DFT results

According to HSE, tetragonal CoRh4Ni2Cu (space group P4mm) (at the lattice parameters of CoPt4Ni2Cu) has a calculated E_gap of 0.00 eV.